Computed values

MACE-MPA-0 (machine-learned potential) gives a neutral Se vacancy (site 6 of 6) in Rb2Si2Se5 [C2/c] (36-atom cell, from the pure elements) an E_f of 1.34 eV.

DFT-PBEsol gives Zn_{Mg} in BaSrMgIn [F-43m] (sublattice concentration 1/8) a mean density of states in a window of roughly ±0.4 eV centred on EF of 0.771 states/eV per atom.